Computed values

formula & symmetry & method & magnetic moment per atom [μB/atom] \\
\hline
FeO8Ta2V & No. 44 & r²SCAN+U & 0.25 \\